Computed values

| compound | symmetry | system | method | remark | result |
|---|---|---|---|---|---|
| 3R-CaGe₂ | R3̄m | p-type transport | HSE06+SOC | - | peak relaxation-time-normalized power factor at room temperature 0.47 ×10¹⁰ W/(m K² s); peak relaxation-time-normalized power factor at 600 K 1.8 ×10¹⁰ W/(m K² s); peak relaxation-time-normalized power factor at 900 K 3.4 ×10¹⁰ W/(m K² s) |
| ZnGeAs₂ | P4̄m2 | p-type transport | HSE06+SOC | - | (S²σ/τ)_max at room temperature subject to abs(S) ≥ 100 μV/K 6.0 ×10¹⁰ W/(m K² s); (S²σ/τ)_max at T = 600 K subject to abs(S) ≥ 100 μV/K 24 ×10¹⁰ W/(m K² s) |
| Bi₃O₂Se₃ | I4/mmm | electrons in the conduction band | r²SCAN+SOC | The undoped crystal's own electrons and holes change the coefficient by 10 μV/K or more up to 10¹⁸ per cm³ at 300 K, up to 10¹⁹ at 600 K and up to 10²⁰ at 900 K, and the second set's often at heavier doping and lower temperature too. Those values hang on the gap, and on giving electrons and holes the same relaxation time. r2SCAN usually makes a gap too narrow | peak relaxation-time-normalized power factor at room temperature 9.3 ×10¹⁰ W/(m K² s); peak relaxation-time-normalized power factor at 600 K 24 ×10¹⁰ W/(m K² s); peak relaxation-time-normalized power factor at 900 K 44 ×10¹⁰ W/(m K² s) |
| Y₆Ge₃S₁₄ | P3 | electrons in the conduction band | HSE06+SOC | - | peak relaxation-time-normalized power factor at room temperature 12 ×10¹⁰ W/(m K² s); peak relaxation-time-normalized power factor at 600 K 19 ×10¹⁰ W/(m K² s); peak relaxation-time-normalized power factor at 900 K 23 ×10¹⁰ W/(m K² s) |
| full-Heusler AlNbFe₂ | - | p-type transport | HSE06+SOC | - | (S²σ/τ)_max at room temperature subject to abs(S) ≥ 100 μV/K 8.1 ×10¹⁰ W/(m K² s); (S²σ/τ)_max at T = 600 K subject to abs(S) ≥ 100 μV/K 33 ×10¹⁰ W/(m K² s) |
| In4Te3 | Pnnm | holes | r²SCAN+SOC | The undoped crystal's own electrons and holes change the coefficient by 10 μV/K or more up to 10¹⁸ per cm³ at 600 K and up to 10¹⁹ at 900 K, and the second set's often at heavier doping and lower temperature too. Those values, of which some even have their sign reversed, hang on the gap, and on giving electrons and holes the same relaxation time. r2SCAN usually makes a gap too narrow. HSE06 gives these bands a gap of 0.44 eV | peak relaxation-time-normalized power factor at room temperature 3.9 ×10¹⁰ W/(m K² s); peak relaxation-time-normalized power factor at 600 K 8.9 ×10¹⁰ W/(m K² s); peak relaxation-time-normalized power factor at 900 K 15 ×10¹⁰ W/(m K² s) |
| TiGeO3 | I4/m | holes | r²SCAN+U+SOC | - | peak relaxation-time-normalized power factor at 900 K 29 ×10¹⁰ W/(m K² s) |
| C₂H₆Ag₂N₁₂ | C2/c | p-type transport | HSE06+SOC | - | peak relaxation-time-normalized power factor at room temperature 5.0 ×10¹⁰ W/(m K² s); peak relaxation-time-normalized power factor at 600 K 9.8 ×10¹⁰ W/(m K² s); peak relaxation-time-normalized power factor at 900 K 14 ×10¹⁰ W/(m K² s) |
| V₃KO₈ | P2₁/m | electrons in the conduction band | r²SCAN+SOC | - | peak relaxation-time-normalized power factor at 900 K 12 ×10¹⁰ W/(m K² s) |
| sulvanite VCu₃S₄ | P4̄3m | electrons in the conduction band | HSE06+SOC | - | peak relaxation-time-normalized power factor at room temperature 15 ×10¹⁰ W/(m K² s); peak relaxation-time-normalized power factor at 600 K 28 ×10¹⁰ W/(m K² s); peak relaxation-time-normalized power factor at 900 K 34 ×10¹⁰ W/(m K² s) |
| La₂Si₂O₇ | P2₁/c | electrons in the conduction band | HSE06+SOC | - | (S²σ/τ)_max at T = 900 K subject to abs(S) ≥ 100 μV/K 15 ×10¹⁰ W/(m K² s) |
| Bi2Ge2S5 | P-3m1 | holes | r²SCAN+SOC | The undoped crystal's own electrons and holes change the coefficient by 10 μV/K or more up to 10¹⁹ per cm³ at 600 K and up to 10²⁰ at 900 K, and the second set's often at heavier doping and lower temperature too. Those values hang on the gap, and on giving electrons and holes the same relaxation time. r2SCAN usually makes a gap too narrow. HSE06 gives these bands a gap of 0.62 eV | peak relaxation-time-normalized power factor at 900 K 56 ×10¹⁰ W/(m K² s) |
| CuTlPS₃ | P2₁/c | p-type transport | r²SCAN+SOC | The holes are so heavy that they may hop rather than move in bands, which the calculation assumes | peak relaxation-time-normalized power factor at room temperature 8.3 ×10¹⁰ W/(m K² s); peak relaxation-time-normalized power factor at 600 K 8.2 ×10¹⁰ W/(m K² s); peak relaxation-time-normalized power factor at 900 K 9.0 ×10¹⁰ W/(m K² s) |
| ordered CdTe₀.₂Se₀.₈ | P3m1 | electrons in the conduction band | r²SCAN+SOC | The undoped crystal's own electrons and holes change the coefficient by 10 μV/K or more up to 10¹⁸ per cm³ at 600 K and up to 10¹⁹ at 900 K, and the second set's often at heavier doping and lower temperature too. Those values hang on the gap, and on giving electrons and holes the same relaxation time. r2SCAN usually makes a gap too narrow. HSE06 gives these bands a gap of 0.58 eV | (S²σ/τ)_max at T = 900 K subject to abs(S) ≥ 100 μV/K 4.4 ×10¹⁰ W/(m K² s) |
| Mo₄Y₂O₁₅ | P2₁/c | electrons in the conduction band | HSE06+SOC | - | peak relaxation-time-normalized power factor at 600 K 3.4 ×10¹⁰ W/(m K² s); peak relaxation-time-normalized power factor at 900 K 3.3 ×10¹⁰ W/(m K² s) |
| BaTe3O8 | C2/c | holes | r²SCAN+SOC | - | peak relaxation-time-normalized power factor at 900 K 16 ×10¹⁰ W/(m K² s) |